Task: estimate the GFN1-xTB (tight binding) result for Ge$_3$Si$_5$ (No. 8) (remark: doubtful: the gap is so narrow that the bands may be inverted).
Answer: hole mass (harmonic mean over directions) 0.221 m_e

Q: What does DFT-PBE give for pre-perovskite TiPbO$_3$?
A: The hole mass (harmonic mean over directions) is 1.220 m_e.

Q: What does PBE+D3 give for Au$_2$SO$_4$ (No. 70) (remark: doubtful)?
A: The hole mass (harmonic mean over directions) is 1.211 m_e.

Task: estimate the SCAN result for rhombohedral perovskite LaAlO$_3$ (same cell size and shape as AlInO$_3$).
Answer: hole mass (harmonic mean over directions) 0.883 m_e

Task: estimate the DFT-PBEsol result for yttrium aluminum nitride (YAlN$_2$) (No. 115).
Answer: hole mass (harmonic mean over directions) 1.137 m_e

Q: What does DFT-PBEsol give for Li$_4$Cl$_3$Br (No. 12) ((010) in-plane biaxial strain of +2.4%, no out-of-plane cell relaxation) (remark: doubtful)?
A: The hole mass (harmonic mean over directions) is 1.006 m_e.

Q: What does WC give for sodium lutetium titanium oxide (NaLuTi$_2$O$_6$) (No. 38) (7.5 GPa)?
A: The hole mass (harmonic mean over directions) is 1.335 m_e.

Task: estimate the DFT-PBEsol result for silver tantalum niobium oxide (Ag$_2$TaNbO$_6$) (No. 146) ((0001) plane strained biaxially by +1.5%).
Answer: hole mass (harmonic mean over directions) 2.168 m_e, energy relative to the unstrained cell 3.586 meV/atom and mean in-plane stress, positive in tension 3.407 GPa